DFT results

Q: What does PET-OMAD-S (machine-learned potential) give for the (110) orthorhombic PtIrGeSi surface (Pmc2<sub>1</sub>) (9.3 Å film)?
A: The surface energy is 1.4 J/m2.

Task: estimate the LDA result for KMo2AgC2 (P-6m2) (remark: doubtful: the average over energy may be far from the value at the Fermi level itself, and can even change the other way).
Answer: density of states within about 0.4 eV of the Fermi level 0.656 states/eV per atom

Q: What does SevenNet-l3i5 (machine-learned potential) give for the (11-20) rhombohedral ordered Sr<sub>0.25</sub>Ca<sub>0.75</sub>O surface (R-3m) (6.9 Å film)?
A: The surface energy is 1.2 J/m2.

Task: estimate the PBEsol result for N on the O site (N<sub>O</sub>) (next to 2 Hf and 1 Sn) in orthorhombic SnHfO<sub>4</sub> (Cmmm) (under -0.8% of biaxial strain in the (010) plane ({110} on the underlying tetragonal axes), 25% N).
Answer: lattice constant a 6.720 Å, lattice constant b 6.872 Å, lattice constant c 3.169 Å, mean distance from the doped site to its 3 nearest neighbours 2.088 Å and change in volume per atom 0.435 %